Crystal & Space group & System & Functional & Remark & Mean electron mass [m_e] \\
\hline
ordered Mg0.4Hg0.6Te & I-4m2, #119 & - & r2SCAN+rVV10 & - & 0.07 \\
C18H8B2N4O4 & P-1 & at 2 GPa & HSE06+D3(BJ) & - & 2.16 \\
C6H18SSi2 & C2/c, #15 & at 2 GPa & EV93 & - & 0.61 \\
Mg2Sb2O7 & C2/m, #12 & - & GGA-PBEsol & - & 0.33 \\
Pb3BeS4 & P4/mmm, #123 & - & MS-B86bl & - & 0.50 \\
Cs2BaGe2Te4 & C2/m & - & GGA-PBEsol & - & 0.23 \\
BiPSe3 & P21/m, #11 & - & HSE & doubtful & 0.17 \\
C8H10 & P21/c, #14 & at 4 GPa & r2SCAN+D3(BJ) & - & 1.47 \\
Zn3Al2S5Se & R3, #146 & - & LDA & - & 0.20 \\
Cd2MgZn3S6 & Pm, #6 & - & r²SCAN & - & 0.20 \\
NaBr & P63/mmc, #194 & at 3 GPa & GGA-PBEsol & - & 0.36 \\
Ba2PbTiO6 & Fm-3m, #225 & - & vdW-DF-C09 & - & 0.35 \\
TlPbI2Br & Pmmm, #47 & at 0.5 GPa & r²SCAN & - & 0.59 \\
BaS & Pm-3m & - & PBEsol+D3(BJ) & - & 0.30 \\
C8H9NSe & P-1 & +1.5% biaxial strain in the (001) plane, other dimensions held & r2SCAN+D3(BJ) & - & 1.51 \\
AgBC4N4 & P-43m & +0.8% uniaxial strain along [001] & HSE & - & 2.37 \\